DFT results

BaCo4Sb2O12 (space group I4/m) / HSE06 / calculated least direct gap 3.75 eV / calculated band gap with spin-orbit coupling 3.72 eV
CeCl2F4 (space group P2/m) / HSE06 / calculated least direct gap 0.50 eV
DyCu(TeO₃)₂Cl (space group P2₁/c) / HSE06 (remark: 4f levels left out) / calculated least direct gap 3.88 eV
laurionite (Pb(OH)Cl) / HSE06 / calculated least direct gap 4.50 eV / calculated band gap with spin-orbit coupling 4.12 eV / calculated least direct gap with spin-orbit coupling 4.17 eV
RaThN₂ (space group P6₃/mmc) / HSE06 / calculated least direct gap 1.40 eV / calculated band gap with spin-orbit coupling 1.13 eV / calculated least direct gap with spin-orbit coupling 1.13 eV
CuPaSn₂S₅ (space group Cmc2₁) / r2SCAN+rVV10 / calculated least direct gap 0.62 eV / calculated band gap with spin-orbit coupling 0.40 eV
K₂MgPuS₄ (space group P2/m) / HSE06 / calculated least direct gap 1.78 eV
(Cl₃)(AsF₆) (space group P2₁/c) / HSE06 / calculated least direct gap 3.91 eV / calculated band gap with spin-orbit coupling 3.91 eV